First-principles data

## Ti$_3$W(PO$_4$)$_6$ [R3, #146], point defect V$_{\mathrm{Ti}}$, at (0, 0, 0.22), Wyckoff 3a
r²SCAN with HSE06 band edges results
remark: further charges may be stable
transition level above valence band (-3/-4): 2.48 eV
transition level below conduction band (-3/-4): 1.45 eV

## Cu$_2$SiSe$_{1.5}$S$_{1.5}$ [Cc, #9], random substitutional alloy
r²SCAN results
formation energy: -0.4 eV per atom

## Ag$_2$InBS$_4$ [I-4, #82], (101) surface, outermost layer Ag, subsurface S, from the bulk band edges
HSE06 results
electron affinity: 3.9 eV

## SnS$_2$ [R-3m, #166], point defect N$_{\mathrm{S}}$, Wyck. 6c, x/a = 0, y/b = 0, z/c = 0.14
r²SCAN+rVV10 with HSE06 band edges results
unpaired electrons (charge +2): 1
unpaired electrons (charge +1): 0.00
unpaired electrons (charge 0): 1
unpaired electrons (charge -1): 0.00

## Zr$_4$PSe$_5$ [C2/m, #12], (201) surface, outermost layer Se, subsurface Zr and Zr and, on the other side, outermost layer Se, subsurface Se, Zr and Zr
r²SCAN results
mean surface energy: 0.57 J/m²
mean tensile surface stress averaged over directions: -0.1 N/m

## β-Ca$_2$SiO$_4$, point defect Al$_{\mathrm{Si}}$, growth conditions giving the lowest defect formation energy
r²SCAN with HSE06 band edges results
formation energy with Fermi level in mid gap: -0.42 eV

## perovskite YCrO$_3$, (121) surface, outermost layer O, subsurface 3 O, from the bulk band edges
r²SCAN+U results
electron affinity: 2.9 eV

## MgZnSe$_2$ [R3m, #160], point defect Se$_{\mathrm{i}}$, growth conditions giving the lowest defect formation energy
r²SCAN+rVV10 with HSE06 band edges results
formation energy with Fermi level in mid gap: 1.68 eV